At the r²SCAN level, a cobalt interstitial defect in sapphire (alumina) (net spin 2 μB at charge +3 and 3 μB at charge +2, in a metastable form at charge +3) (remark: a lower electronic state was found; this method missed its lab check) shows a (2+/3+) triple donor level above the valence band of 0.63 eV and a (2+/3+) triple donor level below the conduction band of 6.52 eV.

According to HSE, Br on O's site in B-Ta2O5 (C2/c) (on the 4e site with 2 Ta neighbours at a mean 1.91 Å) (remark: the host's gap is unsure; this method missed its lab check) has a (+/3+) transition level above the valence band of 1.05 eV, a (+/3+) transition level below the conduction band of 3.71 eV, a (0/+) donor level above the valence band of 4.56 eV and a (0/+) donor level below the conduction band of 0.20 eV.

At the r2SCAN+rVV10 with spin–orbit coupling level, N on an outer site of S in free-standing monolayer TiS3 (remark: such values missed their lab check) shows a (0/+) donor level above the valence band of -0.51 eV, a (0/+) donor level below the conduction band of 1.03 eV, a (+1/0) charge transition level relative to the vacuum level of -6.09 eV, a (-/0) acceptor level above the valence band of 0.32 eV, a (-/0) acceptor level below the conduction band of 0.20 eV and a (0/-1) charge transition level relative to the vacuum level of -5.27 eV.

At the r2SCAN+rVV10 level, a vacancy of P beside a vacancy of P across the layer in free-standing monolayer phosphorene (remark: such values missed their lab check) shows a (-/0) acceptor level above the valence band of 1.38 eV, a (-/0) acceptor level below the conduction band of -0.35 eV and a (0/-1) charge transition level relative to the vacuum level of -3.82 eV.

According to r2SCAN with HSE06 band edges, silicon at the nitrogen position in monoclinic indium aluminum nitride InAl<sub>7</sub>N<sub>8</sub> (Cm) (an ordered alloy, on the 2a site with 4 Al neighbours at a mean 1.94 Å) (remark: an unsure finite-size correction; the host's gap may be too narrow; this method missed its lab check) has a (+/5+) transition level above the valence band of 1.35 eV and a (+/5+) transition level below the conduction band of 3.18 eV.

At the HISS level, F on N's site next to a vacancy of Ga in wurtzite GaN (P63mc) (net spin 1 μB at charge +2 and 2 μB at charge +1) (remark: the spin is unsure; may be a broken-symmetry spin state; this method missed its lab check) shows a (+/2+) double donor level above the valence band of 1.00 eV and a (+/2+) double donor level below the conduction band of 3.06 eV.

According to dielectric-dependent range-separated hybrid r2SCAN, a vacancy of Sn in free-standing monolayer SnO (remark: such values missed their lab check) has a (2-/-) double acceptor level above the valence band of 2.86 eV, a (2-/-) double acceptor level below the conduction band of 2.76 eV and a (-1/-2) charge transition level relative to the vacuum level of -4.19 eV.

According to DD-RSH-CAM, W on Zr's site in HfZrO4 (P-1) (an ordered alloy) (remark: spin-orbit coupling matters here, and is left out; less sure for a partly filled d or f shell; a charge may not be stable; the carriers may be the host's own) has a (2-/-) double acceptor level above the valence band of 6.08 eV and a (2-/-) double acceptor level below the conduction band of 0.43 eV.

At the HSE level, W on In's site in InGaZnO4 (P2/m) (with its cations ordered, on the In site with 6 O neighbours at a mean 2.19 Å, net spin 0 μB at charge +3 and 1 μB at charge +2) shows a (2+/3+) triple donor level above the valence band of 2.06 eV and a (2+/3+) triple donor level below the conduction band of 0.96 eV.

According to r2SCAN with HSE06 band edges, a palladium interstitial defect in bixbyite indium oxide (remark: a lower state may be missing; less sure for a partly filled d or f shell; an unsure finite-size correction; the host's gap may be too narrow) has a (3+/4+) transition level above the valence band of 0.67 eV, a (3+/4+) transition level below the conduction band of 1.93 eV, a (2+/3+) triple donor level above the valence band of 0.99 eV and a (2+/3+) triple donor level below the conduction band of 1.61 eV.

At the r2SCAN with HSE06 band edges level, a chromium interstitial defect in monoclinic boron carbide (B<sub>4</sub>C) (Cm) (remark: a lower state may be missing; less sure for a partly filled d or f shell; an unsure finite-size correction; the host's gap may be too narrow) shows a (+/2+) double donor level above the valence band of 1.21 eV and a (+/2+) double donor level below the conduction band of 2.59 eV.

At the r2SCAN+rVV10 with spin–orbit coupling level, Rh on Pt's site in free-standing monolayer 1T-PtSe2 (remark: such values missed their lab check) shows a (0/+) donor level above the valence band of -0.29 eV, a (0/+) donor level below the conduction band of 1.68 eV, a (+1/0) charge transition level relative to the vacuum level of -6.04 eV, a (-/0) acceptor level above the valence band of 0.41 eV, a (-/0) acceptor level below the conduction band of 0.99 eV and a (0/-1) charge transition level relative to the vacuum level of -5.34 eV.